{"compound": "ordered Mg0.25Cd0.75O", "space_group": "No. 215", "system": "Li(Mg) defect", "method": "DD-RSH-CAM", "(+/0) defect level above the top of the valence band [eV]": 1.46, "(+/0) defect level below the bottom of the conduction band [eV]": 1.31, "(0/-) defect level above the top of the valence band [eV]": 1.47, "(0/-) defect level below the bottom of the conduction band [eV]": 1.30}
{"compound": "Ca4NiO6(11-20)", "space_group": "No. 167", "system": "2 Ca termination above 2 O", "method": "r²SCAN+U", "surface energy per unit area [J m-2]": 1.10}
{"compound": "YOF(201)", "space_group": "No. 62", "system": "OF termination above O, from the bulk band edges", "method": "HSE06", "EA [eV]": 0.42}
{"compound": "C7H5LaO7S(100)", "space_group": "No. 2", "system": "H (out of 4 H) termination above H, O, O, O, C, 3 H (out of 4 H) and LaO", "method": "r²SCAN+rVV10", "theoretical E_gap at the surface [eV]": 3.42}
{"compound": "SnS2", "space_group": "R-3m", "system": "S vacancy, site 6c at 0 0 0.14", "method": "DD-RSH-CAM", "remark": "further charges may be stable", "(2+/+) defect level above the top of the valence band [eV]": 1.46, "(2+/+) defect level below the bottom of the conduction band [eV]": 1.19, "(+/0) defect level above the top of the valence band [eV]": 1.59, "(+/0) defect level below the bottom of the conduction band [eV]": 1.06}
{"compound": "ThSiSe", "space_group": "No. 139", "method": "r²SCAN", "mean atomic volume [Å³/atom]": 23.7}
{"compound": "La3NS3", "space_group": "Pnma", "system": "(100) surface, ending in LaS over S", "method": "r²SCAN", "directionally averaged tensile surface stress [N/m]": 1.0}
{"compound": "Ga2TeS4", "space_group": "No. 87", "system": "As(S) defect, in the growth that favours it most", "method": "r²SCAN+rVV10 with HSE06 band edges", "formation energy (EF = Eg/2) [eV]": 1.40}
{"compound": "montroydite (HgO)", "system": "(021) facet, O termination above 2 Hg, from the bulk band edges", "method": "HSE06", "EA [eV]": 4.37}
{"compound": "ZnP2S6", "space_group": "No. 15", "system": "Co(Zn) defect", "method": "r²SCAN with HSE06 band edges", "remark": "further charges may be stable", "emission FWHM at room temperature for hole capture in charge state -1 [eV]": 0.33}
{"compound": "YScTe3(10-2)", "space_group": "No. 11", "system": "Te termination above Te and Sc, from the bulk band edges", "method": "HSE06", "ionisation energy [eV]": 5.60}
{"compound": "PrRe4Si2(001)", "space_group": "No. 65", "system": "a half-occupied layer of PrRe2 termination above Re2Si2", "method": "r²SCAN", "work function [eV]": 3.79}
{"compound": "MnPdTeO6", "space_group": "P-31c", "system": "(0001) surface, ending in half a plane of Mn over 3 O, from the bulk band edges", "method": "HSE06", "EA [eV]": 4.64}
{"compound": "Lu3Al5O12", "space_group": "No. 230", "system": "Cl(O) defect", "method": "r²SCAN with HSE06 band edges", "number of unpaired electrons per defect of charge +1": 0.00, "number of unpaired electrons per defect of charge 0": 1, "number of unpaired electrons per defect of charge -1": 0.00}
{"compound": "orthorhombic Mn2B(010)", "system": "Mn termination above Mn2B2", "method": "r²SCAN", "change in distance of the outermost Mn atoms from the slab midplane on relaxation [Å]": 0.05}
{"compound": "CuSc0.633Ga0.367O2", "space_group": "R-3m", "system": "random alloy", "method": "r²SCAN", "mean atomic volume [Å³/atom]": 12.0}